B2SbAs (space group P3m1) was studied in r²SCAN, where its E_rel (reference: Cm ordering, 44% unlike pairs) equals 10.57 meV per atom.

ordered InSe₁.₂₅S₀.₇₅ (space group Cm, No. 8) (Cm order with 40% unlike pairs) was studied in vdW-DF2 (remark: doubtful: it includes the strain energy of another functional's geometry), where its E_rel (reference: Cm ordering, 44% unlike pairs) equals -7.794 meV per atom.

ordered Ba₂HgAs₀.₅P₁.₅ (space group P1, No. 1) (Cm order with 31% unlike pairs) was studied in r²SCAN, where its E_rel (reference: Cm ordering, 44% unlike pairs) equals 4.874 meV per atom.